DFT results

Crystal  Symmetry  Method  Total magnetic moment per atom [μ_B/atom]
B2IrNb2  Immm, no. 71  DFT (PBE)  0.0